Simulation summary

Q: What does r2SCAN+rVV10 give for YAuGeTe3 in P21/m?
A: The electron effective mass along [010] is 0.19 m0, the electron effective mass along [10−1] is 0.21 m0 and the electron effective mass m_e* at 11° to [101] is 1.4 m0.

Task: estimate the r2SCAN+rVV10 result for C5H10N2O in Cc, No. 9.
Answer: electron m* (∥ c) 1.9 m0, electron effective mass along [010] 5.4 m0 and m_e* (⊥ bc) 6.1 m0

Q: What does r2SCAN+rVV10 give for C13H8N2OTe in C2, No. 5?
A: The electron effective mass along [010] is 1.6 m0 and the effective electron mass in the a direction is 2.4 m0.

Q: What does r2SCAN+rVV10 give for HgAg2SiTe2Se2 in C2, No. 5?
A: The electron mass 12° off the ab-plane normal is 0.13 m0, the electron effective mass along [010] is 0.16 m0 and the electron effective mass at 12° from the a axis is 0.18 m0.